Calculated properties

beta-Si3N4, Zn-on-Si substitution, neutral defect with 2 unpaired electrons; HSE06 (remark: its small supercell probably lowers the symmetry); distance from Zn to N (the 2 nearest N): 1.89 Å; distance from Zn to N (the 3rd nearest N): 1.95 Å; distance from Zn to N (the 4th nearest N): 1.99 Å